monoclinic Ba₂O₉P₂V (space group C2/c) by r2SCAN+U => ΔE_f -2.99 eV/atom